crystal & case & functional & remark & base-10 logarithm of the zero-point-corrected forward rate in s⁻¹ at 125 °C & base-10 logarithm of the zero-point-corrected forward rate in s⁻¹ at 400 °C & base-10 logarithm of the reverse rate constant (s⁻¹) including zero-point energy at 125 °C & base-10 logarithm of the reverse rate constant (s⁻¹) including zero-point energy at 400 °C \\
\hline
threefold-coordinated C atom (Si_3≡C•) near the interface of SiO$_2$ on polar 4H-SiC faces & 0.8 Å into the 4H-SiC from interface 2, the C face, (000-1), of 4H-SiC against SiO2, total charge -1, reaction: C-H + H in a bond of the channel → bare C + H2 & r2SCAN + transition-state theory with a kT/h prefactor & one path at one site in one model; the same calculation in HSE06 missed its lab check & 2.6 & 7.0 & 3.3 & 7.5 \\